Calculated properties

compound, case, theory, remark, reaction energy (from the separated reactants to the separated products) [eV]
α-cristobalite SiO2(101) with a single-silanol surface concentration of 4.9 × 10¹⁴ cm⁻², "reaction O-AlBr2* + H2O → O-AlBr(OH)* + HBr (co-reactant's ligand exchange; following O-H* + AlBr3 → O-AlBr2* + HBr; the grafted Al is bonded to one O and one OH of the surface), slab area 1.63 nm² per cell", HSE06-D3(BJ)//r2SCAN+rVV10 with a CCSD(T) cluster correction, not checked against measurements, 0.56